Within r2SCAN+rVV10, Cs2YbI2Cl2 (I4/mmm) is found to have a formation energy of -2.2 eV per atom.
hexagonal EuF₃ (P6₃/mmc) was studied in PBEsol with Hubbard-I f levels, where its calculated gap in the Hubbard-I limit, where it is zero or a 4f level sets it equals 4.7 eV.
Ni2Sb3P (Pm) was studied in r2SCAN meta-GGA, where its magnetic moment equals 0.0 μB per atom.
Within r2SCAN meta-GGA, Zr4N5 (C2/m) is found to have a magnetic moment of 0.0 μB per atom.
tetragonal SmAu₄Al₈ (I4/mmm) was studied in r2SCAN meta-GGA, where its volume equals 17 Å³ per atom.
orthorhombic BOF(0 1 0) surface (Iba2) was studied in r2SCAN+D4, where its surface energy equals 0.1 J/m².
HfN on nitride planes Al·Al·Ga·Al·Ga·Al·Ga on GaN at −2% strain, In in channel plane 4 was studied in GGA-PBEsol (remark: planes in order from the GaN), where its sheet density equals 14.5 10¹²/cm², its mean barrier height equals 1.15 eV, its least buckling of a nitride plane equals 0.59 Å, its depth of the electron gas equals 7.89 Å and its subband splitting equals 1.06 eV.
TlHf2AsTe2 (P-3m1) (face: (0 0 1)) was studied in BEEF-vdW, with faces that a learned potential relaxed and DFT didn't, where its formation energy of a 5 nm particle, from slabs that a learned potential relaxed and DFT didn't equals -0.570 eV per atom.